Calculated properties

crystal  space group  case  functional  HSE06+SOC band gap of the bands used [eV]
Mg2GaPN4  Pc  temperature: 600, bands: hse06, carriers: electrons, doping: 19  r2SCAN's bands fitted to HSE06's (with spin-orbit coupling)  4.83
CuAlSeS  I212121  -  r2SCAN's bands fitted to HSE06's (with spin-orbit coupling)  2.61
ScAlCO  P63mc  -  r2SCAN's bands fitted to HSE06's (with spin-orbit coupling)  2.19
cristobalite-like GeSe2  I-42d  -  r2SCAN's bands fitted to HSE06's (with spin-orbit coupling)  2.29
α-BaZn2As2  Pnma  -  r2SCAN's bands fitted to HSE06's (with spin-orbit coupling)  0.76
MgZnTeSe  R3m  -  r2SCAN's bands fitted to HSE06's (with spin-orbit coupling)  2.36
Nowotny–Juza LiZnAs  -  -  r2SCAN's bands fitted to HSE06's (with spin-orbit coupling)  1.54
CdI2-type SiS2  P-3m1  -  r2SCAN's bands fitted to HSE06's (with spin-orbit coupling)  2.21
B1 MgS  -  -  r2SCAN's bands fitted to HSE06's (with spin-orbit coupling)  3.78
Ag2Ga2SeS3  C2  -  r2SCAN's bands fitted to HSE06's (with spin-orbit coupling)  2.02
Cs2PtS2  Immm  -  r2SCAN's bands fitted to HSE06's (with spin-orbit coupling)  2.33
Al2Te2Se  Cc  temperature: 600, bands: hse06, carriers: electrons, doping: 19  r2SCAN's bands fitted to HSE06's (with spin-orbit coupling)  2.69